Calculated properties

formula, symmetry, system, method, remark, result
Co3PtNi3, R3m, -, EAM (force field), without LO-TO splitting, maximum zone-center phonon frequency (no LO-TO splitting) 309 cm⁻¹
Pt4GeSi3, Pm, -1.2% uniaxial strain along [100], GGA-PBEsol, -, longest Ge bond length in the first coordination shell 2.900 Å; avg. transverse strain ε_T 0.406 %